Computed values

Task: estimate the r²SCAN result for Mg8NiGa2 in C2/m.
Answer: Ni 3d PDOS at EF (states/eV/Ni atom) 0.31, Ga 4s PDOS at EF (states/eV/Ga atom) 0.045 and Ga 4p PDOS at EF (states/eV/Ga atom) 0.60